Simulation summary

GeAsSe, neutral Ge-on-As antisite in a sheet, 24-atom cell | rSCAN (remark: doubtful) | ionisation energy 5.6 eV
(10-10)-oriented trigonal In<sub>6</sub>SbAs<sub>2</sub>P<sub>3</sub> surface (#157), t<sub>film</sub> = 6.5 Å | revPBE+D3(BJ) | ionisation energy 5.0 eV
(11-20)-oriented CuPt-ordered In<sub>0.5</sub>Ga<sub>0.5</sub>Sb surface, t<sub>film</sub> = 4.5 Å | DFT-PBEsol | ionisation energy 4.9 eV
BiSbTe3 (P21/m), sheet, 2 layers | DFT (LDA) | ionisation energy 5.2 eV